Formula; Space group; Case; Functional; Remark; Surface energy [J/m²]
(001)-oriented B₃NTi₃ surface; Cmcm; t_film = 7.5 Å; r²SCAN; -; 3.38
WN2; P6422; (11-20) surface, 12.6 Å film; HISS+SOC; doubtful: it includes the strain energy of another functional's geometry; 3.02
(110)-oriented chalcopyrite zinc tin nitride surface; -; t_film = 8.4 Å; AM05; doubtful: it includes the strain energy of another functional's geometry; 1.69
(001)-oriented Ir₂SiZr surface; Cmcm; t_film = 3.4 Å; r²SCAN; -; 3.20